Calculated properties

According to r²SCAN, Sc3MgO [Cmcm] has an avg. Bader charge (Sc) of 0.67 e, an avg. Bader charge (Mg) of -0.41 e and an avg. Bader charge (O) of -1.59 e.
At the r2SCAN+rVV10 level, orthorhombic SnScSe3 [No. 36] shows an avg. Bader charge (Sc) of 1.78 e, an avg. Bader charge (Sn) of 1.09 e and an avg. Bader charge (Se) of -0.96 e.
According to r2SCAN+rVV10, hexagonal PdLaSb [No. 186] has an avg. Bader charge (La) of 1.61 e, an avg. Bader charge (Pd) of -0.83 e and an avg. Bader charge (Sb) of -0.78 e.
According to r²SCAN, orthorhombic CeLaSi3 [No. 63] has an avg. Bader charge (La) of 1.38 e, an avg. Bader charge (Ce) of 1.23 e and an avg. Bader charge (Si) of -0.87 e.
According to r2SCAN+rVV10, monoclinic PdAg3Br7 [No. 8] has an avg. Bader charge (Ag) of 0.53 e, an avg. Bader charge (Pd) of 0.69 e and an avg. Bader charge (Br) of -0.33 e.
At the r²SCAN level, cubic SnHf [No. 198] shows an avg. Bader charge (Hf) of 1.12 e and an avg. Bader charge (Sn) of -1.12 e.
According to r²SCAN, Au3InGa2 [P21/m] has an avg. Bader charge (Au) of -0.67 e, an avg. Bader charge (In) of 0.77 e and an avg. Bader charge (Ga) of 0.62 e.
According to r2SCAN+rVV10, rhombohedral Bi2PtTe [No. 166] has an avg. Bader charge (Pt) of -0.92 e, an avg. Bader charge (Bi) of 0.68 e and an avg. Bader charge (Te) of -0.44 e.
At the r²SCAN level, rhombohedral Ni12YB6 [No. 166] shows an avg. Bader charge (Y) of 1.88 e, an avg. Bader charge (Ni) of -0.02 e and an avg. Bader charge (B) of -0.28 e.
According to r²SCAN, tetragonal CuPd9Y2 [No. 123] has an avg. Bader charge (Y) of 1.74 e, an avg. Bader charge (Pd) of -0.42 e and an avg. Bader charge (Cu) of 0.30 e.
According to r2SCAN+rVV10, BaAu2SbSe4 [I222] has an avg. Bader charge (Ba) of 1.52 e, an avg. Bader charge (Au) of -0.05 e, an avg. Bader charge (Sb) of 1.02 e and an avg. Bader charge (Se) of -0.61 e.
At the r²SCAN level, tetragonal AuFeY2 [No. 123] shows an avg. Bader charge (Y) of 1.52 e, an avg. Bader charge (Fe) of -1.37 e and an avg. Bader charge (Au) of -1.67 e.
According to r²SCAN, orthorhombic AuZrSb2 [No. 38] has an avg. Bader charge (Zr) of 1.54 e, an avg. Bader charge (Au) of -0.82 e and an avg. Bader charge (Sb) of -0.36 e.
According to r²SCAN, trigonal Pt2Ir [No. 164] has an avg. Bader charge (Ir) of 0.10 e and an avg. Bader charge (Pt) of -0.05 e.
According to r2SCAN+rVV10, triclinic C22H18N2O4 [No. 2] has an avg. Bader charge (C) of 0.23 e, an avg. Bader charge (H) of 0.14 e, an avg. Bader charge (O) of -1.24 e and an avg. Bader charge (N) of -1.33 e.
At the r2SCAN+rVV10 level, monoclinic AlSb2S4Cl [No. 12] shows an avg. Bader charge (Al) of 2.37 e, an avg. Bader charge (Sb) of 1.30 e, an avg. Bader charge (S) of -1.03 e and an avg. Bader charge (Cl) of -0.84 e.
According to r2SCAN+rVV10, MgO6H12I8 [P-1] has an avg. Bader charge (Mg) of 1.79 e, an avg. Bader charge (O) of -1.27 e, an avg. Bader charge (H) of 0.61 e and an avg. Bader charge (I) of -0.18 e.
According to r2SCAN+rVV10, tetragonal AgLi2KI4 [No. 121] has an avg. Bader charge (K) of 0.83 e, an avg. Bader charge (Li) of 0.91 e, an avg. Bader charge (Ag) of 0.32 e and an avg. Bader charge (I) of -0.74 e.
At the r2SCAN+rVV10 level, triclinic C26H42Cl4N4O [No. 1] shows an avg. Bader charge (C) of 0.14 e, an avg. Bader charge (H) of 0.13 e, an avg. Bader charge (O) of -1.24 e, an avg. Bader charge (N) of -1.22 e and an avg. Bader charge (Cl) of -0.76 e.
At the r2SCAN+U level, monoclinic Ni2BiBP2O10 [No. 11] shows an avg. Bader charge (Bi) of 2.07 e, an avg. Bader charge (Ni) of 1.42 e, an avg. Bader charge (B) of 2.45 e, an avg. Bader charge (P) of 3.89 e and an avg. Bader charge (O) of -1.51 e.
According to r²SCAN, LaTiNbO6 [Pna21] has an avg. Bader charge (La) of 2.23 e, an avg. Bader charge (Ti) of 2.35 e, an avg. Bader charge (Nb) of 2.86 e and an avg. Bader charge (O) of -1.24 e.
At the r²SCAN level, orthorhombic ordered CuSe0.25S0.75 [No. 31] shows an avg. Bader charge (Cu) of 0.62 e, an avg. Bader charge (Se) of -0.45 e and an avg. Bader charge (S) of -0.67 e.
According to r²SCAN, orthorhombic Zn4CdSe4S [No. 44] has an avg. Bader charge (Cd) of 0.87 e, an avg. Bader charge (Zn) of 0.85 e, an avg. Bader charge (Se) of -0.83 e and an avg. Bader charge (S) of -0.95 e.
At the r2SCAN+rVV10 level, monoclinic Bi5Sc6Sb [No. 12] shows an avg. Bader charge (Sc) of 1.55 e, an avg. Bader charge (Bi) of -1.53 e and an avg. Bader charge (Sb) of -1.66 e.